Computed values

Crystal & Space group & Theory & Result \\
\hline
B$_{2}$CoNb & Pnma, no. 62 & DFT-r2SCAN & absorption of a small sphere in water (400 to 700 nm) 13 μm²/μm³; absorption of a small sphere in water (700 to 1350 nm) 4.5 μm²/μm³ \\
CaGa$_{2}$Y & Fm-3m, no. 225 & DFT-r2SCAN & interband ε2 (0.5 eV) 19; interband ε2 (0.75 eV) 21; interband ε2 (1 eV) 15; interband ε2 (1.25 eV) 14; interband ε2 (1.5 eV) 17; interband ε2 (2 eV) 25 \\
MgGe2 & R-3m & DFT-r2SCAN & formation energy -0.05 eV/atom \\
Au$_{2}$GeSrZn & Imm2, no. 44 & DFT-r2SCAN & permittivity at 633 nm (ε1) 1.6; permittivity at 633 nm (ε2) 26 \\
K2Pt(PO4)2 & P-3 & DFT-HSE06 & calculated band gap 4.14 eV \\
Cu$_{2}$Ga$_{2}$MgSc & P-3m1, no. 164 & DFT-r2SCAN & absorption of a small sphere in water (400 to 700 nm) 17 μm²/μm³; absorption of a small sphere in water (700 to 1350 nm) 7.4 μm²/μm³ \\
Ni$_{3}$RhS$_{6}$ & R3, no. 146 & DFT-r2SCAN & states at the Fermi level per eV per atom of its element (Ni 3d) 0.26; states at the Fermi level per eV per atom of its element (Rh 4d) 0.18; states at the Fermi level per eV per atom of its element (S 3p) 0.22 \\
Ag$_{2}$GeMgSr & Imm2, no. 44 & DFT-r2SCAN & shear modulus 18.7 GPa; Young's modulus 50.4 GPa; Poisson ratio 0.35; density 5.75 g/cm³; hydrostatic bulk modulus 53.5 GPa; universal anisotropy index 0.94 \\